Calculated properties

Rb2Li2ZrTe4 (space group C222) / DFT (r2SCAN) / length of lattice vector a: 6.675 Å / b: 14.78 Å / lattice constant c: 6.658 Å / calculated density: 3.975 g cm⁻³ / average nearest-neighbor distance: 3.017 Å / average distance from Rb to its 18 nearest neighbors: 4.272 Å
moncheite (PtTe$_{2}$) / DFT (PBEsol) / lowest zone-center optical phonon frequency (negative if imaginary): 105.6 cm-1
MgPd$_{2}$In$_{3}$ (space group P6/mmm, No. 191) / DFT (PBEsol) / DOS near E$_{F}$ (about ±0.2 eV): 0.360 states/eV per atom / C11: 69.03 GPa / C12: 83.29 GPa / C13: 79.55 GPa / C33: 174.7 GPa / C44: 44.90 GPa
ScAu$_{4}$Sn (space group P6/mmm, No. 191) / hybrid DFT (HSE06) / average volume per atom: 19.5 Å³/atom
TiPt$_{2}$Se$_{6}$ (space group P-3m1, No. 164), at 8 GPa / WC / DOS near E$_{F}$ (about ±0.2 eV): 0.291 states/eV per atom
Pb3SnO6 (space group R-3) / hybrid DFT (HSE06) (remark: without LO-TO splitting) / highest Γ-point phonon frequency: 694 cm-1
Fr$_{2}$Li$_{3}$I$_{2}$Br$_{3}$ (space group C2/m, No. 12) / DFT (PBEsol) / average volume per atom: 33.8 Å³/atom
ScNbO$_{4}$ (space group C2/m, No. 12), +0.8% biaxial strain parallel to (001) / DFT (PBEsol) (remark: without LO-TO splitting) / highest Γ-point phonon frequency: 847 cm-1
Mg$_{3}$Zn$_{4}$S$_{5}$Se$_{2}$ (space group R3m, No. 160) / DFT (PBEsol) / incompressibility: 64 GPa
SrPbSb$_{2}$O$_{4}$Cl$_{2}$ (space group Amm2, No. 38) / DFT-LDA / effective mass of electrons: 0.58 m_0
LaAg$_{3}$AuIn (space group R3m, No. 160) / MACE-MPA-0 (machine-learned potential) / incompressibility: 72 GPa
Cs4BeAs2 (space group R-3m) / BEEF-vdW / average volume per atom: 46.0 Å³/atom